DFT results

O vacancy decorated with 2 H atoms near the amorphous HfO2/amorphous In2O3 interface (0.6 Å deep in a-In2O3, measured from interface 1) was studied in HISS (remark: one site in one model; one charge is only metastable; the passivant doesn't stay bonded at the defect; includes a wider rearrangement of the stack; the same calculation in HSE06 missed its lab check), where its transition level above valence band of amorphous In2O3 (+4/+3) equals 5.87 eV.